Calculated properties

DFT (PBEsol) predicts that the (010) surface of Mg2Zn3Al2 (space group C2/m) (10.2 Å film) has a surface formation energy of 1.00 J m⁻². MVS gives a freestanding sheet of FeCuO (space group P4/nmm) (2-layer-thick film) (remark: not the ground state) a WF of 4.13 eV. DFT (r2SCAN) predicts that Ir2P3N (space group P21) has an average electron effective mass of 1.43 m₀. hybrid DFT (HSE06) predicts that the (11-20) surface of Zr10Ga6N (space group P-31m) (8.1 Å film) has a computed energy band gap of 0.00 eV. DFT (r2SCAN) gives the (110) face of TiHfCN (space group P4/mmm) (6.6-Å-thick slab) (remark: doubtful) a WF of 2.98 eV. SevenNet-0 (machine-learned potential) predicts that V substituting for Ag in L12 Pt3Ag (space group Pm-3m) (1 in 8) has a substitutional energy of -2.44 eV. hybrid DFT (HSE06) gives the (10-10) surface of CsKNa2Te2 (space group P-3m1) (18.5 Å film) a surface formation energy of 0.47 J m⁻². r2SCAN+rVV10 gives ReSeTe (space group F-43m) (remark: doubtful: it includes the strain energy of another functional's geometry) an E_f of -0.31 eV per atom. DFT (LDA) gives a neutral Zr-on-Zn antisite in ZrCo2Zn (space group P4/mmm) (32-atom cell, from the pure elements) (remark: doubtful: it includes the strain energy of another functional's geometry) a formation enthalpy of 0.01 eV. hybrid DFT (HSE06) predicts that the O_S defect (site 2 of 2) in MgZnS2 (space group Pna21) (sublattice concentration 1/16) has a computed maximum gap around the Fermi energy of 3.717 eV and a computed gap between the highest occupied and lowest unoccupied levels of 3.717 eV. MS-PBEl gives Ca5TaN4F2 (space group Amm2) (remark: doubtful: a missing or small moment may come from starting with too little spin, or none) a density of states within about 0.4 eV of the Fermi energy of 0.196 states/eV per atom. r2SCAN+SOC predicts that the (110) face of MgTaPt2 (space group P4/mmm) (10.1-Å-thick slab) has a computed energy band gap of 0.00 eV. DFT (r2SCAN) predicts that Au2Ni3Sn2 (space group R-3m) has an E_f of -0.05 eV per atom. DFT (PBEsol) predicts that the Cl_S defect (site 1 of 2) in Sc4SeS3 (space group Cmmm) (sublattice concentration 1/12) has a substitutional energy of 1.86 eV. AM05 predicts that Hf3Pd4Bi2Sb2 (space group Fmm2) has a computed gap between the highest occupied and lowest unoccupied levels of 0.165 eV. hybrid DFT (HSE06) predicts that the (100) face of LuVO3 perovskite (5.5-Å-thick slab) has an electron affinity (EA) of 2.56 eV. SevenNet-0 (machine-learned potential) predicts that a neutral W vacancy in Ti2WSi2 (space group P4/mbm) (30-atom cell, from the pure elements) has a formation enthalpy of 1.70 eV. MS0 predicts that the Al_Ru[0] defect in LaRuPd2Al4 (space group R-3m) (32-atom supercell) has a density of states within about 0.4 eV of the Fermi energy of 0.417 states/eV per atom. hybrid DFT (HSE06) gives ZrSbSe (space group Immm) a density of states within about 0.2 eV of the Fermi energy of 0.150 states/eV per atom. DFT (r2SCAN) predicts that Rb substituting for Cs in Cs2NaCeCl6 (space group Fm-3m) (1 in 8) has a substitutional energy of 0.31 eV. r2SCAN-L gives Ru2CoNiAl4 (space group Cmmm) (remark: doubtful: it includes the strain energy of another functional's geometry) a ΔH_mix relative to RuCoAl2 (P4/mmm) and RuNiAl2 (P4/mmm) of -7.855 meV/atom. r2SCAN+rVV10 predicts that the (010) face of HfPtSi2 (space group Pmn21) (11.4-Å-thick slab) (remark: doubtful) has a density of states within about 0.2 eV of the Fermi energy of 0.293 states/eV per atom. TM gives Sr2NiSbO6 (space group Fm-3m) a computed energy band gap of 0.00 eV. DFT (PBEsol) gives Y2HoCs3Se6 (space group C2/m) (remark: doubtful: the cells may be in different spin or electronic states, so their differences needn't come from the stated change) a maximum site-projected spin moment of 3.752 μB and a ΔH_mix relative to HoCsSe2 (R-3m) and YCsSe2 (R-3m) of -6.386 meV/atom.